orthorhombic Li2Sn2O5 [No. 37], [010] axis strained by +1.5%, remaining dimensions unchanged by PBE+D3(BJ) => average electron effective mass 0.43 m_e
orthorhombic BaSrZr2O6 [No. 38], -0.5% uniaxial strain parallel to [001] by DFT (LDA) => average electron effective mass 0.49 m_e
cubic Sr2GaSbO6 [No. 225] by DFT-r2SCAN => average electron effective mass 0.22 m_e
tetragonal BaZnPF [No. 129] by PBE+D3 => average electron effective mass 0.24 m_e
goethite (HFeO2), biaxially strained by +1% in the (010) plane by DFT-PBE => average electron effective mass 2.40 m_e
TiO2(B) [C2/m], +1.2% uniaxial strain along [001] by AM05 => average electron effective mass 1.87 m_e; vs measured: unstrained TiO2 (anatase, I41/amd): electron mass = 1 m_e (smallest effective mass, slightly oxygen-deficient)
Cu2WS2Se2, 2D form, -1.6% in-plane biaxial strain by DFT (LDA) (remark: doubtful) => average electron effective mass 1.10 m_e
SnPtS4, 2D form by DFT-PBEsol => average electron effective mass 0.52 m_e